Calculated properties

formula & case & functional & remark & result \\
\hline
the gas-phase reaction Al(CH3CH(CH2)CH3)3 → AlH(CH3CH(CH2)CH3)2 + CH3C(CH2)CH3 & - & ωB97M(2)//PBE0-D3(BJ) & the same calculation in ωB97M-V missed its lab check & Δ$_{r}$H(298 K) 106.5 kJ mol⁻¹ \\
gas-phase protolysis Si(CH3)3(N(CH3)2) + HCOOH → Si(CH3)3(OCHO) + HN(CH3)2 & - & PBE0-D3(BJ)//ωB97X-D3(BJ) & - & Δ$_{r}$H(298 K) -47.4 kJ mol⁻¹ \\
gas-phase reaction Al(EtCp)Cl2 → Al(EtCp)Cl + Cl & - & ωB97M-V//PBE0-D3(BJ) & not checked against measurements & Δ$_{r}$H(298 K) 482.4 kJ mol⁻¹ \\
gas-phase abstraction pathway from AlH(CH$_{3}$)$_{2}$ + H to Al(CH$_{3}$)$_{2}$ + H$_{2}$ & - & r2SCAN-D4//ωB97X-D3(BJ) & - & Δ$_{r}$H(298 K) -87.8 kJ mol⁻¹ \\
the gas-phase reaction Nb((CH3)3CN)(N(CH3)2)3 → NbH((CH3)3CN)(N(CH3)2)2 + CH3NCH2 & - & ωB97M(2)//PBE0-D3(BJ) & not checked against measurements & Δ$_{r}$H(298 K) 178.2 kJ mol⁻¹ \\
the gas-phase reaction Zr(MeCp)(OiPr)3 → Zr(MeCp)H(OiPr)2 + Me2CO & - & ωB97M(2)//PBE0-D3(BJ) & not checked against measurements & ΔH$_{rxn}$ at 298 K 207.0 kJ mol⁻¹ \\
gas-phase reaction Ta(NEt)(OiPr)3 → Ta(NEt)H(OiPr)2 + Me2CO & - & ωB97M-V//PBE0-D3(BJ) & not checked against measurements & ΔH$_{rxn}$ at 298 K 195.6 kJ mol⁻¹; free energy change ΔG for the reaction at 298 K, 1 bar 137 kJ mol⁻¹; free energy change ΔG for the reaction at 500 K, 1 bar 96 kJ mol⁻¹; free energy change ΔG for the reaction at 700 K, 1 bar 56 kJ mol⁻¹ \\
reaction MoCl$_{4}$(g) + SiHCl$_{3}$(g) → Mo(SiCl$_{3}$)Cl$_{3}$(g) + HCl(g) & - & r2SCAN-D4//ωB97X-D3(BJ) & not checked against measurements & Δ$_{r}$H(298 K) 77.7 kJ mol⁻¹ \\
gas-phase reaction AlHCl2 → AlCl + HCl & - & r2SCAN-D4//PBE0-D3(BJ) & the same calculation in ωB97M-V missed its lab check & Δ$_{r}$H(298 K) 233.3 kJ mol⁻¹ \\
the gas-phase reaction Hf(CH3)2Cp2 + SiH(OSiH3)3 → Hf(Si(OSiH3)3)(CH3)Cp2 + CH4 & second reactant: a molecular model of a hydride; surface modeled: silica & r2SCAN-D4//ωB97X-D3(BJ) & not checked against measurements & Δ$_{r}$H(298 K) -31.5 kJ mol⁻¹ \\
gas-phase reaction LiEt → LiH + C2H4 & - & ωB97M-V//PBE0-D3(BJ) & not checked against measurements & ΔH$_{rxn}$ at 298 K 80.5 kJ mol⁻¹; free energy change ΔG for the reaction at 298 K, 1 bar 46 kJ mol⁻¹; free energy change ΔG for the reaction at 500 K, 1 bar 22 kJ mol⁻¹; free energy change ΔG for the reaction at 700 K, 1 bar -2 kJ mol⁻¹ \\
gas-phase reaction MoOCl3 + NH3 → MoOCl2(NH2) + HCl & - & PBE0-D3(BJ) & not checked against measurements & ΔH$_{rxn}$ at 298 K 37.0 kJ mol⁻¹; ΔrS(298 K, 1 bar) -9 J/(mol K) \\
the gas-phase reaction AlMe2Cl + H2O → AlMeCl(OH) + CH4 & - & PBE0-D3(BJ) & not checked against measurements & ΔH$_{rxn}$ at 298 K -131.1 kJ mol⁻¹; ΔrS(298 K, 1 bar) -18 J/(mol K) \\
gas-phase reaction Hf(N(CH3)2)3Cp + cyclo[NHSiH2NHSiH2] → Hf(cyclo[NSiH2NHSiH2])(N(CH3)2)3 + CpH & second reactant: a molecular model of a silazane ring of two Si; surface modeled: silicon nitride & PW6B95-D3(BJ)//ωB97X-D3(BJ) & not checked against measurements; a structure keeps a stray imaginary mode & Δ$_{r}$H(298 K) 54.1 kJ mol⁻¹ \\
the gas-phase protolysis SiHCl3 + HN(CH3)2 → SiHCl2N(CH3)2 + HCl & - & ωB97M-V//ωB97X-D3(BJ) & - & Δ$_{r}$H(298 K) 13.9 kJ mol⁻¹; Δ$_{r}$G(100 °C, 1 bar) 17.8 kJ mol⁻¹; Δ$_{r}$G(200 °C, 1 bar) 19.2 kJ mol⁻¹; Δ$_{r}$G(300 °C, 1 bar) 20.5 kJ mol⁻¹; Δ$_{r}$G(400 °C, 1 bar) 21.7 kJ mol⁻¹ \\
gas-phase reaction HfCl4 + cyclo[NHSiH2NHSiH2] → Hf(cyclo[NSiH2NHSiH2])Cl3 + HCl & second reactant: a molecular model of a silazane ring of two Si; surface modeled: silicon nitride & PW6B95-D3(BJ)//ωB97X-D3(BJ) & not checked against measurements; a structure keeps a stray imaginary mode & Δ$_{r}$H(298 K) 45.8 kJ mol⁻¹ \\
gas-phase reaction CrO2Et2 → CrO2HEt + C2H4 & - & ωB97M(2)//PBE0-D3(BJ) & not checked against measurements & ΔH$_{rxn}$ at 298 K 113.4 kJ mol⁻¹ \\
gas-phase reaction CH3C(O)CHO → CH3CO + HCO & - & ωB97M-V//PBE0-D3(BJ) & not checked against measurements & Δ$_{r}$H(298 K) 301.0 kJ mol⁻¹ \\
gas-phase reaction Si(CH3)3(N(C(CH3)(NCH(CH3)2))(CH(CH3)2)) → Si(CH3)3(N(C(CH3)(NCHCH3))(CH(CH3)2)) + CH3 & - & rev-vdW-DF2//PBE0-D3(BJ) & not checked against measurements & Δ$_{r}$H(298 K) 289.5 kJ mol⁻¹ \\
gas-phase reaction HN(CH3)2 → CH3NHCH2 + H & - & r2SCAN+rVV10//PBE0-D3(BJ) & not checked against measurements & Δ$_{r}$H(298 K) 364.4 kJ mol⁻¹ \\
gas-phase ligand exchange Ru(acac)2(CO)2 + SiH2Cl2 → Ru(acac)Cl(CO)2 + SiH2ClOC(CH3)(CHC(CH3)(O)) & acac: acetylacetonate & ωB97M-V//ωB97X-D3(BJ) & not checked against measurements & Δ$_{r}$H(298 K) 82.0 kJ mol⁻¹; Δ$_{r}$G(100 °C, 1 bar) 67.6 kJ mol⁻¹; Δ$_{r}$G(200 °C, 1 bar) 63.3 kJ mol⁻¹; Δ$_{r}$G(300 °C, 1 bar) 59.1 kJ mol⁻¹; Δ$_{r}$G(400 °C, 1 bar) 54.7 kJ mol⁻¹ \\
gas-phase reaction InMe2(StBu) → InMe2(SH) + Me2C=CH2 & - & PBE0-D3(BJ) & not checked against measurements & ΔH$_{rxn}$ at 298 K 72.2 kJ mol⁻¹; ΔrS(298 K, 1 bar) 188 J/(mol K) \\
gas-phase reaction Al(CH3)3 + Si(OOH)(OSiH3)3 → Al(OOSi(OSiH3)3)(CH3)2 + CH4 & second reactant: a molecular model of a hydroperoxide; surface modeled: silica & r2SCAN-D4//ωB97X-D3(BJ) & not checked against measurements; the new group bends back onto the metal, which a surface may not allow & Δ$_{r}$H(298 K) -198.0 kJ mol⁻¹ \\
gas-phase reaction Co(acac)2 → Co(CH3C(O)CHCO)(acac) + CH3 & acac: acetylacetonate & ωB97M-V//PBE0-D3(BJ) & not checked against measurements; spin-contaminated; a ground state's spin is unsure & Δ$_{r}$H(298 K) 357.8 kJ mol⁻¹ \\
GaF$_{3}$ + CH$_{3}$OH → Ga(CH$_{3}$O)F$_{2}$ + HF (gas-phase protonolysis) & - & CCSD(T)//ωB97X-D3(BJ) & - & Δ$_{r}$H(298 K) 13.2 kJ mol⁻¹ \\
gas-phase reaction SiH2I2 → SiI2 + H2 & - & rev-vdW-DF2//PBE0-D3(BJ) & not checked against measurements & Δ$_{r}$H(298 K) 108.6 kJ mol⁻¹ \\
RhH(CO)$_{4}$ + HI → RhI(CO)$_{4}$ + H$_{2}$ (gas-phase protonolysis) & - & ωB97M-V//ωB97X-D3(BJ) & this method missed its lab check on transition metals' reaction enthalpies & Δ$_{r}$H(298 K) -36.2 kJ mol⁻¹; Δ$_{r}$G(100 °C, 1 bar) -25.5 kJ mol⁻¹; Δ$_{r}$G(200 °C, 1 bar) -22.5 kJ mol⁻¹; Δ$_{r}$G(300 °C, 1 bar) -19.8 kJ mol⁻¹; Δ$_{r}$G(400 °C, 1 bar) -17.1 kJ mol⁻¹ \\
gas-phase reaction HfCp2Cl2 + SiH(NH2)3 → HfHCp2Cl + SiCl(NH2)3 & second reactant: a molecular model of a hydride on nitride; surface modeled: silicon nitride & r2SCAN-D4//ωB97X-D3(BJ) & not checked against measurements & Δ$_{r}$H(298 K) 52.9 kJ mol⁻¹ \\
gas-phase reaction SiH2(CH3)2 → SiHCH3 + CH4 & - & ωB97M-V//PBE0-D3(BJ) & not checked against measurements & Δ$_{r}$H(298 K) 218.8 kJ mol⁻¹ \\
gas-phase reaction Al(CH3CH(CH2)CH3)3 → Al(CH3CH(CH2)CH3)2 + CH3CH(CH2)CH3 & - & r2SCAN+rVV10//PBE0-D3(BJ) & not checked against measurements & Δ$_{r}$H(298 K) 302.7 kJ mol⁻¹ \\
gas-phase reaction Al(Me-amd)(CH3)2 → Al(CH3NC(CH2)NCH3)(CH3) + CH4 & Me-amd: N,N'-dimethylacetamidinate & CCSD(T)//PBE0-D3(BJ) & not checked against measurements & Δ$_{r}$H(298 K) 132.2 kJ mol⁻¹ \\
gas-phase reaction ZrEt4 + H2S → ZrEt3(SH) + C2H6 & - & ωB97M(2)//PBE0-D3(BJ) & not checked against measurements & ΔH$_{rxn}$ at 298 K -161.3 kJ mol⁻¹ \\